At the r2SCAN+rVV10 level, the (110) surface of Ti3FeN [Cmcm] (11.4 Å film) shows a work function of 3.2 eV.